UB6O12 in Pc / r²SCAN / enthalpy of formation -2.66 eV per atom